Crystal; Case; Method; Remark; Result
antiparallel bilayer of Bi2SeTe2 sliding from AbCaB CbAcB to AbCaB AcBaC stacking; stacking sequence read from the bottom up, capital letters denote anions; r2SCAN+rVV10; -; a (fixed at the monolayer value) 4.285 angstrom
parallel bilayer of GaSe-type AlS on PtS2 sliding from AbC AbbA to AbC BccB stacking; site letters run upward, cations lowercase and anions uppercase, layers constrained to equal in-plane lattice constants; rev-vdW-DF2; not checked against measurements; "lattice constant 3.556 angstrom; change in the vacuum-to-vacuum electric potential difference, top minus bottom -135.5 mV; switchable P_2D (half the absolute change in vertical dipole per area) 0.600 pC/m; peak interlayer shear stress (out of AbC AbbA stacking) 416 MPa"